Simulation summary

ZnInCd3 intermetallic (space group Cm)
functional: r2SCAN meta-GGA
cell volume per atom: 22.8 A^3/atom

V5Al intermetallic (space group Cmmm)
functional: MS-B86bl
cell volume per atom: 13.7 A^3/atom